First-principles data

An atomic P adsorbate on the (0001)-oriented surface of Ru (P6$_3$/mmc) (unreconstructed, B-type step (close-packed, triangular microfacet) on the vicinal (01-19) surface, mean terrace width 10.5 Å, alternating A and B steps, one P per 8.1 Å of step edge) was studied in RPBE on rescaled PBEsol geometries (remark: the same calculation in r2SCAN+rVV10 missed its lab check), where its step binding energy (most stable step site vs. most stable terrace site, positive if the step is favored) equals 0.30 eV, its change in step line energy upon P segregation from the terrace to the step edge equals -37 meV/Å, its base-10 logarithm of the occupation of the most favourable step site relative to the most favourable terrace site (dilute Boltzmann approximation, 25 °C) equals 5.2, its base-10 logarithm of the occupation of the most favourable step site relative to the most favourable terrace site (dilute Boltzmann approximation, 200 °C) equals 3.2 and its base-10 logarithm of the occupation of the most favourable step site relative to the most favourable terrace site (dilute Boltzmann approximation, 400 °C) equals 2.3. Within GGA-PBEsol, the Pd impurity on the (111) surface of Cu (Fm-3m) (palladium coverage of one atom per 7.6 Å of step, on unreconstructed vicinal (332) with terraces of width 11.7 Å and close-packed B steps exposing triangular microfacets) (remark: the same calculation in r2SCAN+rVV10 missed its lab check; the binding is too near zero to tell its sign) is found to have a step binding energy (most stable step site vs. most stable terrace site, positive if the step is favored) of -0.02 eV, a change in step line energy upon Pd segregation from the terrace to the step edge of 3 meV/Å, a base-10 logarithm of the occupation of the most favourable step site relative to the most favourable terrace site (dilute Boltzmann approximation, 25 °C) of -0.4, a base-10 logarithm of the occupation of the most favourable step site relative to the most favourable terrace site (dilute Boltzmann approximation, 200 °C) of -0.2 and a base-10 logarithm of the occupation of the most favourable step site relative to the most favourable terrace site (dilute Boltzmann approximation, 400 °C) of -0.2.